Al3InPAs2Sb (Amm2), neutral Sb(P), 32-atom cell / r2SCAN / mean outward relaxation of the nearest neighbours around the defect: 0.190 Å / largest atomic shift in the host crystal: 0.248 Å